Simulation summary

At the r2SCAN+rVV10 level, Mo2TiSe6 in #12 shows a theoretical density of 6.101 g/cc, a nearest-neighbor distance averaged over all atoms of 2.515 angstrom, a lattice parameter along the a axis of 14.43 angstrom, a unit-cell parameter b of 3.376 angstrom, a lattice constant c of 8.614 angstrom and a lattice angle β of the conventional cell of 112.2 °.
According to vdW-DF2, Mn3Co2Pt3Ni4 in #10 has a magnetic moment per atom of 1.32 μB/atom.
According to DFT-LDA, lutetium bismuthide in #221 has a formation energy from the elements of -0.52 eV per atom.
At the revTPSS level, V3Cr3Ge2 in #155 ((0001)-plane biaxial strain: +1.6%) shows a D(E) averaged from about 0.2 eV below to about 0.2 eV above EF of 0.514 states/eV per atom.
At the r2SCAN+rVV10 level, Ti4ZrSe10 in P-3m1 shows a D(E) averaged from about 0.4 eV below to about 0.4 eV above EF of 0.289 states/eV per atom.
According to MACE-MPA-0+D3(BJ) (machine-learned potential), ScCuHfSe4 in #74 has a mean atomic volume of 22.5 Å³ per atom.
At the PET-OMat-S (machine-learned potential) level, Co2GaGe in Fm-3m shows a G_VRH of 47.06 GPa, a Hill-averaged Young's modulus of 128.3 GPa, an elastic constant C11 of 209.7 GPa, an elastic constant C12 of 129.2 GPa, an elastic constant C44 of 52.21 GPa and a Voigt-Reuss-Hill Poisson ratio ν_VRH of 0.363.
At the DFT (PBEsol) level, Mn8Cr in #139 shows a magnetic moment per atom of 0.54 μB/atom.